Simulation summary

| Crystal | Symmetry | System | Method | Remark | Result | measured |
|---|---|---|---|---|---|---|
| monoclinic (P21/c) Hf0.5Zr0.5O2 with Si on 6.25% of the cation sites | - | clamped to the polar phase's (001) plane at 0% biaxial strain, in its own lowest orientation, one quasi-random Hf15Zr15Si2O64 cell | r2SCAN+rVV10 | the monoclinic phase is strongly distorted | Si effective coordination number 4.6; mean bond length at Si sites 1.734 Å; Hf effective coordination number 6.5; mean bond length at Hf sites 2.110 Å; Zr effective coordination number 6.5; mean bond length at Zr sites 2.120 Å | - |
| gas-phase reaction SiMe3(OEt) + HF → SiMe2F(OEt) + CH4 | - | - | transition-state theory on ωB97M-V//PBE0-D3(BJ) | not checked against measurements; the barrier from the reactants' complex may be much higher | decadic logarithm of the rate per molecule (s⁻¹) at T = 200 °C with 100 Pa of the co-reactant -11.7; decadic logarithm of the rate per molecule (s⁻¹) at T = 300 °C with 100 Pa of the co-reactant -9.2; decadic logarithm of the rate per molecule (s⁻¹) at T = 400 °C with 100 Pa of the co-reactant -7.5 | - |
| F adsorbed on clean Al(100), coverage 25.1 nm⁻² | - | reaction HF(g) → F(surface) + 1/2 H2(g), in-plane supercell area: 1.27 nm2 | rev-vdW-DF2//r2SCAN+rVV10 | r2SCAN+rVV10 missed its lab check; a rebuilt layer, which a real surface needn't reach | ΔEr averaged over coverage from 0 to this value -2.02 eV | - |
| Lu-substituted AlN in the layered hexagonal phase, kept flat, with Lu at 41.7% cation-site occupancy | - | stress-free, Al28Lu20N48 SQS supercell, one configuration | r²SCAN | not checked against measurements | energy relative to the wurtzite phase 136.5 meV per formula unit | - |
| gaseous GeH3 | - | name: germyl radical | ωB97M-V//ωB97X-D3(BJ) | not checked against measurements | IP_vert 8.66 eV; adiabatic ionisation energy 7.90 eV; vertical electron affinity (VEA) 1.01 eV; adiabatic electron affinity EA_ad 1.63 eV; negative-ion vertical detachment energy 2.13 eV | - |
| isolated system of one neutral chromium atom and one neutral silver atom | - | energetically most favorable electronic state identified | scalar-relativistic r2SCAN | - | energy of the HOMO with the atoms 1.2 Å apart -4.25 eV; energy of the HOMO with the atoms 1.3 Å apart -4.01 eV; energy of the HOMO with the atoms 1.4 Å apart -3.98 eV; energy of the HOMO with the atoms 1.5 Å apart -3.94 eV; energy of the HOMO with the atoms 1.6 Å apart -3.89 eV; energy of the HOMO with the atoms 1.8 Å apart -3.87 eV | - |
| clean Cu(111) | - | reaction MoCl5 → MoCl4* + Cl* (dissociative adsorption), 0.88 nm² simulation cell | transition-state theory on RPBE//r2SCAN+rVV10 | r2SCAN+rVV10 missed its lab check on barriers | log10(k/s⁻¹) from the adsorbed state at 100 °C 10.0; log10(k/s⁻¹) from the adsorbed state at 200 °C 10.6; log10(k/s⁻¹) from the adsorbed state at 300 °C 11.0; log10(k/s⁻¹) from the adsorbed state at 400 °C 11.2 | - |
| wurtzite AlN with Zn on 8.33% of the cation sites and Zr on 8.33% of the cation sites | - | (0001) film at -3% biaxial strain, one quasi-random Al40Zn4Zr4N48 cell, single domain | PBEsol | the same calculation in r2SCAN+rVV10 missed its lab check | out-of-plane d33,f of a substrate-clamped film 3.51 pm/V | - |
| T-phase (P42/nmc) ZrO2 (101) film with 5 layers of metal ions and vacuum on both sides | - | H2O adsorbed on both surfaces at 6 per 45 Å² each, indexed to lattice parameters 3.6, 3.6 and 5.2 Å | r2SCAN+rVV10 | not checked against measurements | mean bond distance from surface OH to its 3 neighbouring cations 2.36 Å; mean QTAIM charge of surface OH with 3 nearest-neighbour cations -0.72 e; mean net charge (Bader) on surface H2O with no bonded cation neighbours 0.00 e; avg. M–H2O bond length (surface H2O, bound to 1 cation) 2.52 Å; mean Bader charge qB of surface H2O ligands bound to 1 metal centre -0.02 e | - |
| isolated system of one neutral sulfur atom and one neutral nickel atom | - | spin treatment: unrestricted, state: lowest found | scalar-relativistic r2SCAN | - | net number of unpaired spins at a separation of 1.2 Å 2; net number of unpaired spins at a separation of 1.3 Å 2; net number of unpaired spins at a separation of 1.4 Å 2; net number of unpaired spins at a separation of 1.5 Å 2; net number of unpaired spins at a separation of 1.6 Å 2; net number of unpaired spins at a separation of 1.8 Å 2 | - |
| Si at the [1-100](11-21) STGB in hcp Ru (tilt axis [1-100], boundary plane (11-21)) | - | solute replacing Ru at 3.2 Å from the GB plane, coverage of 1 atom per 0.84 nm² | r²SCAN | this method missed its lab check | E_seg vs. substitutional solute in bulk Ru (E_seg < 0: segregation favored) -0.10 eV | - |
| isolated system of one neutral niobium atom and one neutral cesium atom | - | lowest-energy electronic solution found, vs. two non-interacting atoms | scalar-relativistic MP2 | not checked against measurements | interaction energy ΔE_int at 0.35 Å 8599.0 eV; interaction energy ΔE_int at 0.4 Å 5918.7 eV; interaction energy ΔE_int at 0.45 Å 4263.1 eV; interaction energy ΔE_int at 0.5 Å 3173.9 eV; interaction energy ΔE_int at 0.6 Å 1825.9 eV; interaction energy ΔE_int at 0.7 Å 1063.7 eV | - |
| unimolecular decomposition of (SiF3)2O(g) to SiF3OSiF2(g) and F(g) | - | parent molecule: hexafluorodisiloxane | ωB97M-V//ωB97X-D3(BJ) | not checked against measurements | bond dissociation energy D_0 7.04 eV | - |
| Zr5Sb3Se | P63/mcm | r2SCAN structure | LAK | - | resistivity–mean free path product for transport along a, constant-λ approximation 26.2 ×10⁻¹⁶ Ω m²; resistivity–mean free path product for transport along c, constant-λ approximation 14.8 ×10⁻¹⁶ Ω m²; ρ×λ figure of merit (constant mean free path, from the isotropic average of the conductivity tensor) 20.8 ×10⁻¹⁶ Ω m² | - |
| 4H-silicon carbide | P63mc | pair made of P on the C site and O in an interstitial position, 4H polytype, charge -1, Cs symmetry, local vibrational mode: the only one found about its light atoms, mainly a stretch of Si-O | r²SCAN | the structure may be metastable in r2SCAN | fractional contribution of the defect's oxygen atom to the kinetic energy of the mode 0.43; fraction of the mode's kinetic energy on a nearby C atom (largest contribution among 3 such atoms) 0.18; fractional contribution to the mode kinetic energy from a Si neighbour 1.65 Å away from the O of the defect 0.09; modal KE fraction (nearby C, 2nd highest value of 3) 0.09; fraction of the mode's kinetic energy on a nearby C atom (3rd largest contribution among 3 such atoms) 0.08; tilt of the defect O atom's oscillation direction away from the c-axis 81 degrees | - |
| molybdenum disulfide | - | struck S lattice atom, 2H form, one trajectory with 8.29 eV transferred to an atom bound to 3 molybdenum atoms, supercell of 150 atoms at 0 K on the r2SCAN+rVV10 lattice, initial momentum approx. 3° off [000-1] and 128° off the direction toward a bonded neighbour, its line passing 0.2 Å from the Mo site 4.7 Å further on | r2SCAN molecular dynamics | an atom ends near the limit at which its site counts as vacant | final N_vac(Mo) 0.00; final N_vac(S) 0.00 | - |
| a-InGaZnO4 | - | O atom (of a hydroxyl; neighbours Zn at 2.07 Å (which has 5 O), Zn at 2.09 Å (5 O), In at 2.26 Å (7 O); H at 0.988 Å; 0.99 Å from the defect) at interstitial H (charge +1; as a hydroxyl; nearest metals Zn at 2.2 Å, Zn at 2.4 Å, Zn at 2.7 Å, In at 2.7 Å and In at 2.9 Å), 1 eV smearing, energy calibration from the experimental ZnO peak position | r2SCAN with half a core hole | such values missed their lab check; a learned potential made the glass | leading-edge position of the O K-edge XAS at σ_abs = 0.25 Mb 533.97 eV; centre of gravity of the oxygen K-edge X-ray absorption spectrum over 528–548 eV 540.48 eV; position of the only O K-edge absorption peak 539.8 eV | - |
| amorphous Al2O3 film on amorphous Si3N4 | - | Al atom (bonded to 5 O at 1.80 to 1.91 Å; 5.3 Å into the amorphous Al2O3 from the interface) in a stack | HSE06 ΔSCF | atoms' shifts narrowly missed their lab check; one small model of the interface; the frozen core made Al's shifts 12% off in test molecules | core-level shift (CLS) of Al 2p from its mean binding energy at interior sites of the amorphous Al2O3 -0.14 eV | - |
| Ti at the coincidence interface of Ru(0001) with Ti-terminated TiN(111) | - | 1 solute per 1.01 nm², 16:13 surface unit cell match, twist angle 13.9°, TiN strain 0.3% and 0.3% | PBEsol | the same calculation in r2SCAN missed its lab check; an idealized interface, with no sites tried inside the TiN; the conductor would break within itself first | solute-induced change in the work of separation per solute atom in the Rice-Wang model, solute on the TiN side after fracture (negative = embrittling) 2.10 eV | - |
| boron nitride | F-43m | pair made of C on the N site and a N vacancy, lowest-energy configuration for each charge state | DD-r2SCAN | not checked against measurements | lowest eigenvalue of the elastic dipole tensor in charge state 0 (positive for lattice expansion) 0.3 eV; intermediate eigenvalue of the elastic dipole tensor in charge state 0 (positive for lattice expansion) 1.5 eV; largest eigenvalue of the defect force-dipole tensor at charge 0 (positive when the defect expands the lattice) 4.9 eV | - |
| gas-phase ligand exchange Ir(EtCp)(cod) + Al(CH3)3 → Ir(CH3)(cod) + Al(EtCp)(CH3)2 | - | cod: 1,5-cyclooctadiene | PW6B95-D3(BJ)//ωB97X-D3(BJ) | not checked against measurements | enthalpy of the singlet transition state for step 1 of 2 relative to the separated reactants at 298 K 88.1 kJ mol⁻¹ | - |
| amorphous TiO2 with 4.1 OH per 100 Å² of surface | - | reaction [C4H9S]* + MoO2Cl2 → Cl* + [C4H9S]MoO2Cl at a full inhibitor layer of butanethiol (bound by BuSH + OH* → C4H9S* + H2O; 2.7 per nm²), 1.46 nm² periodic slab model | optB88-vdW//r2SCAN+rVV10 | not checked against measurements; in the adsorbed product the ligand only bridges to the surface; one patch of a glass that a learned potential made | ΔE, separated reactants → adsorbed products -1.35 eV | - |
| the gas-phase reaction CH2CHCHCCH2 → CH2CCHCCH + H2 | - | - | ωB97M(2)//PBE0-D3(BJ) | the same calculation in ωB97M-V missed its lab check on main-group barriers | ΔH‡_298 (single step) 356.3 kJ mol⁻¹ | - |
| the gas-phase ion-pair formation e⁻ + GeH(OH)2 → Ge(OH)2⁺ + H⁻ + e⁻ | - | - | CCSD(T)//ωB97X-D3(BJ) | not checked against measurements | minimum energy thermochemically required for the reaction at 0 K 10.12 eV | - |
| Ni3Si | Pm-3m | B trapped at a vacancy of Ni | RPBE on rescaled r2SCAN geometries | not checked against measurements | log10 of the vacancy concentration per host atom required to trap 50% of the B at 100 °C -18.2; log10 of the vacancy concentration per host atom required to trap 50% of the B at 400 °C -10.9; log10 of the vacancy concentration per host atom required to trap 50% of the B at 800 °C -7.6 | - |
| interstitial H near the interface of pseudomorphic Ge on Si(001) | - | 2.7 Å into the Si from interface 1, bonded to 1 Ge + 1 Si at charge +1, bonded to 1 Si at charge -1 | HSE06 | one site in one model; one charge is only metastable; its depth differs with its charge; this method missed its lab check; includes rebonding | offset ΔQ of the potential energy minima in the configuration coordinate diagram, +1/-1 6.8 amu^½ Å | - |
| amorphous SiO2 (4.1 F nm⁻²) | - | ligand transfer F* + AlCl(CH3)2 → CH3* + AlFCl(CH3), which hands CH3 to a top Si atom (originally bonded to 3 O and 1 F), in-plane supercell area: 1.45 nm2 | transition-state theory on r2SCAN+rVV10 | this method missed its lab check on barriers; a higher saddle may lie on the way; one patch of a glass that a learned potential made | lg(r/s⁻¹) per free surface site at 150 °C, starting from the gas at a pressure of 1 Torr -7.1; lg(r/s⁻¹) per free surface site at 250 °C, starting from the gas at a pressure of 1 Torr -5.9; lg(r/s⁻¹) per free surface site at 350 °C, starting from the gas at a pressure of 1 Torr -5.1; log10(k/s⁻¹) from the adsorbed state at 150 °C -3.8; log10(k/s⁻¹) from the adsorbed state at 250 °C -1.0; log10(k/s⁻¹) from the adsorbed state at 350 °C 1.0 | - |
| isolated system of one neutral chlorine atom and one neutral rhodium atom | - | energetically most favorable electronic state identified | scalar-relativistic r2SCAN | - | energy gap between the two lowest electronic configurations found at 0.25 Å 0.05 eV; energy gap between the two lowest electronic configurations found at 0.3 Å 0.19 eV; energy gap between the two lowest electronic configurations found at 0.35 Å 0.11 eV; energy gap between the two lowest electronic configurations found at 0.9 Å 0.37 eV; energy gap between the two lowest electronic configurations found at 1 Å 0.29 eV; energy gap between the two lowest electronic configurations found at 1.1 Å 0.10 eV | - |
| adsorbed CH3CCH2 on Co(0001) | - | - | rev-vdW-DF2 | some starts fell apart, so it may be short-lived | net Bader charge of the adsorbate -0.50 e; adsorption-induced work function change at a coverage of one adsorbate per 0.85 nm² -0.71 eV; maximum harmonic vibrational wavenumber of the adsorbate 2966 1/cm | - |
| zirconium disilicide(111) | Cmcm | outer planes as cut: Si2/Si/Zr/Zr at depths of 0.0/0.8/0.9/1.7 Å, axes: 3.7 × 14.8 × 3.7 Å | RPBE//rev-vdW-DF2 | not checked against measurements | E_vac − EF 4.36 eV | ZrSi2 (Cmcm): work function = 3.8 eV (298 K) |
| gas-phase dissociation Sb(vinyl)Cl2⁻ → SbCl2 + C2H3⁻ | - | - | ωB97M-V//ωB97X-D3(BJ) | not checked against measurements | ΔE_diss(0 K) 3.86 eV | - |
| amorphous carbon hydrogenated to 36 at.% H (model composition C96H54) | - | reaction C=C + HF → C(F)-CH of one molecule with one C=C bond, at the bond with the lowest-energy activated complex found | r2SCAN+rVV10 | barely checked against measurements; the glass is a bond-switching model; probably about 0.2 eV too low, to judge by coupled cluster on molecules | activation energy Ea from the lowest-energy pre-reaction state at the bond 0.92 eV | - |